DFT results

LiCa5Zn5Sn (Imm2, No. 44) | MACE-MPA-0 (machine-learned potential) | enthalpy of formation -0.3 eV/atom
YbAg2P2 (P-3m1, No. 164) | MACE-MPA-0 (machine-learned potential) | enthalpy of formation -0.3 eV/atom
In4Ga2P5As (P3m1, No. 156) | WC (remark: doubtful: it includes the strain energy of another functional's geometry) | enthalpy of formation -0.2 eV/atom
HfRh2Cu (P4/mmm, No. 123) | PET-MAD-S 1.6 (machine-learned potential) | enthalpy of formation -0.7 eV/atom
Li2SiSeO6 (R3, No. 146) | DFT-r2SCAN | enthalpy of formation -1.9 eV/atom
Fe3Se4 (triiron tetraselenide) (P63/m, No. 176) | DFT-r2SCAN (remark: doubtful: it includes the strain energy of another functional's geometry) | enthalpy of formation -0.1 eV/atom [observed: Fe3Se4 (C2/m): formation enthalpy = -212.2 kJ/mol]
ZrTiVSe6 (Cm) | r2SCAN+D3(BJ) | enthalpy of formation -1.2 eV/atom
TiTa2Si2 (P4/mbm) | DFT-PBEsol | enthalpy of formation -0.7 eV/atom